Relaxed structures from a DFT study of ZrBr3 adsorbed on Si-terminated ZrSi2(021) (axes c < a < b)

They can include metastable forms and reference structures, such as a clean host or a free molecule. Learned potentials proposed many of the starting structures, and made any amorphous part.

A slab (Br3Si36Zr19), relaxed in rev-vdW-DF2 with the first 30 atoms held:
58
Lattice="9.9472 0 0 -3.7619 9.2084 0 0 0 27.5" pbc="T T F"
Si 2.498 0.55 6
Si 4.559 3.619 6
Si 6.621 6.689 6
Si 7.399 1.712 6.352
Si -0.487 4.781 6.352
Si 1.575 7.851 6.352
Zr 9.669 0.187 7.045
Zr 1.783 3.256 7.045
Zr 3.845 6.326 7.045
Zr 4.782 1.242 7.301
Zr 6.844 4.311 7.301
Zr -1.041 7.381 7.301
Si -0.833 2.787 7.993
Si 1.229 5.856 7.993
Si 3.291 8.926 7.993
Si 2.007 0.879 8.345
Si 4.068 3.949 8.345
Si 6.13 7.018 8.345
Si 5.917 2.707 9.291
Si -1.969 5.777 9.291
Si 0.093 8.846 9.291
Si 8.756 0.8 9.642
Si 0.871 3.869 9.642
Si 2.932 6.939 9.642
Zr 3.141 2.345 10.335
Zr 5.202 5.414 10.335
Zr -2.683 8.484 10.335
Zr 6.14 0.33 10.591
Zr 8.202 3.4 10.591
Zr 0.316 6.469 10.591
Si 0.51 1.883 11.306
Si 2.573 4.955 11.306
Si 4.627 8.028 11.267
Si -2.455 6.103 11.633
Si 5.402 3.037 11.67
Si -0.407 9.198 11.67
Si 7.246 1.822 12.589
Si -0.602 4.859 12.57
Si 1.416 7.95 12.589
Si 2.24 2.95 13.014
Si 4.335 6.042 12.976
Si -3.592 9.049 12.976
Zr 6.673 4.455 13.601
Zr -1.239 7.485 13.601
Zr 4.57 1.385 13.728
Zr 3.726 8.633 13.872
Zr -0.389 2.484 13.966
Zr 1.677 5.56 13.966
Si 1.857 0.795 14.427
Si 4.09 4.119 14.427
Si 5.956 7.135 14.544
Si 7.014 1.96 14.917
Si -0.899 5.058 14.891
Si 1.2 8.113 14.917
Zr 2.319 2.897 15.944
Br 4.302 1.565 16.894
Br -0.125 2.36 16.889
Br 1.891 5.362 16.889
